- adsorbate-free Mo (110) facet, surface Mo atom (bonded to H and 10 Mo; level with the adsorbate-free surface's top heavy atom; one of 3 alike) beside reacted HI (split into I (on Mo) and H (on Mo)), surface coverage 0.89 nm⁻²: RPBE ΔSCF on r2SCAN+rVV10 geometries (remark: its lab check passed, but had no case like this; other products may be lower) molybdenum 3d5/2 electron binding energy below the Fermi level after calibration against a single experimental peak 227.73 eV, EB(Mo 3d5/2) − EB(substrate Mo 3d5/2) -0.17 eV